Task: estimate the DFT (r2SCAN) result for Cr₃Co₅ (No. 65).
Answer: absorptive part of the interband relative permittivity at 3 eV 21 and absorptive part of the interband relative permittivity at 5 eV 7.0

Q: What does DFT (r2SCAN) give for La2Ni4AlSi3 (P-4m2)?
A: The absorptive part of the interband relative permittivity at 3 eV is 11 and the absorptive part of the interband relative permittivity at 5 eV is 9.2.

Task: estimate the DFT (r2SCAN) result for Ca₂Pd₄AuGa₃ (No. 115).
Answer: absorptive part of the interband relative permittivity at 0.5 eV 77, absorptive part of the interband relative permittivity at 0.75 eV 55, absorptive part of the interband relative permittivity at 1 eV 37, absorptive part of the interband relative permittivity at 1.25 eV 31, absorptive part of the interband relative permittivity at 1.5 eV 21 and absorptive part of the interband relative permittivity at 2 eV 13

Task: estimate the DFT (r2SCAN) result for Sc₃Ag₂Zn₃ (No. 189).
Answer: absorptive part of the interband relative permittivity at 0.5 eV 77, absorptive part of the interband relative permittivity at 0.75 eV 55, absorptive part of the interband relative permittivity at 1 eV 28, absorptive part of the interband relative permittivity at 1.25 eV 22, absorptive part of the interband relative permittivity at 1.5 eV 20 and absorptive part of the interband relative permittivity at 2 eV 16

Q: What does DFT (r2SCAN) give for YScNi₂ (No. 123)?
A: The absorptive part of the interband relative permittivity at 3 eV is 11 and the absorptive part of the interband relative permittivity at 5 eV is 10.

Task: estimate the DFT (r2SCAN) result for Ti₆Si₂B (No. 189).
Answer: absorptive part of the interband relative permittivity at 3 eV 21 and absorptive part of the interband relative permittivity at 5 eV 7.7

Q: What does DFT (r2SCAN) give for Mg₃Pd₂Ga₂ (No. 166)?
A: The absorptive part of the interband relative permittivity at 3 eV is 11 and the absorptive part of the interband relative permittivity at 5 eV is 4.4.

Task: estimate the DFT (r2SCAN) result for MgIrGa₄ (No. 12).
Answer: absorptive part of the interband relative permittivity at 3 eV 16 and absorptive part of the interband relative permittivity at 5 eV 8.7

Q: What does DFT (r2SCAN) give for C1b MnAuSb?
A: The absorptive part of the interband relative permittivity at 3 eV is 17 and the absorptive part of the interband relative permittivity at 5 eV is 9.0.

Q: What does DFT (r2SCAN) give for Tb₂FeSi₂ (No. 12)?
A: The absorptive part of the interband relative permittivity at 0.5 eV is 39, the absorptive part of the interband relative permittivity at 0.75 eV is 30, the absorptive part of the interband relative permittivity at 1 eV is 28, the absorptive part of the interband relative permittivity at 1.25 eV is 25, the absorptive part of the interband relative permittivity at 1.5 eV is 21 and the absorptive part of the interband relative permittivity at 2 eV is 17.

Task: estimate the DFT (r2SCAN) result for BaCu4F12 (Im-3m).
Answer: absorptive part of the interband relative permittivity at 3 eV 2.8 and absorptive part of the interband relative permittivity at 5 eV 0.14

Q: What does DFT (r2SCAN) give for LaZn₅ (No. 191)?
A: The absorptive part of the interband relative permittivity at 3 eV is 13 and the absorptive part of the interband relative permittivity at 5 eV is 7.6.

Task: estimate the DFT (r2SCAN) result for NbCr₄Al (No. 216).
Answer: absorptive part of the interband relative permittivity at 3 eV 20 and absorptive part of the interband relative permittivity at 5 eV 12

Task: estimate the DFT (r2SCAN) result for SrCaPt (Pnma).
Answer: absorptive part of the interband relative permittivity at 3 eV 4.7 and absorptive part of the interband relative permittivity at 5 eV 6.0

Task: estimate the DFT (r2SCAN) result for SrCuIn (No. 12).
Answer: absorptive part of the interband relative permittivity at 0.5 eV 55, absorptive part of the interband relative permittivity at 0.75 eV 48, absorptive part of the interband relative permittivity at 1 eV 38, absorptive part of the interband relative permittivity at 1.25 eV 32, absorptive part of the interband relative permittivity at 1.5 eV 19 and absorptive part of the interband relative permittivity at 2 eV 13

Task: estimate the DFT (r2SCAN) result for CaAg2Ge2 (I4/mmm).
Answer: absorptive part of the interband relative permittivity at 0.5 eV 22, absorptive part of the interband relative permittivity at 0.75 eV 22, absorptive part of the interband relative permittivity at 1 eV 21, absorptive part of the interband relative permittivity at 1.25 eV 11, absorptive part of the interband relative permittivity at 1.5 eV 7.8 and absorptive part of the interband relative permittivity at 2 eV 11